DFT results

Within GLLB-SC, P2S3 in P-1 (remark: doubtful) is found to have a CBM effective mass of 1.12 m_e.

Cd4HgS5 in I-4m2 was studied in DFT (PBE), where its CBM effective mass equals 0.09 m_e.

InGaAlAs3 in Imm2 was studied in DFT (PBE) (remark: doubtful: the gap is so narrow that the bands may be inverted), where its CBM effective mass equals 0.02 m_e.

SbAsTa$_2$O$_8$ in #1 was studied in DFT (PBEsol), where its CBM effective mass equals 1.53 m_e.